Within DFT (r2SCAN), cubic CaIr<sub>4</sub>As<sub>12</sub> (Im-3, No. 204) is found to have a cell volume per atom of 18.7 Å³/atom.

NbV3Mo6 (P-1) was studied in DFT (r2SCAN), where its Drude plasma energy ħΩ_p equals 5.64 eV, its root mean square (RMS) electron velocity on the Fermi surface equals 5.68 ×10⁵ m/s, its product of electrical resistivity ρ and carrier mean free path λ equals 9.56 ×10⁻¹⁶ Ω m², its ω<sub>p</sub>,min equals 4.88 eV, its maximum plasma frequency equals 6.85 eV and its electrical resistivity times electron mean free path (ρ·λ) for transport along the best axis equals 6.67 ×10⁻¹⁶ Ω m².